Simulation summary

At the band alignment (HSE06, as a correction to r²SCAN+U) level, the (0 1 1) surface of triclinic CaNdNiTaO6 (#2) (remark: about 1.7 eV more on a face of like energy; 4f levels left out) shows an Ev(GaAs) − Ev at the HSE06 level of 0.42 eV.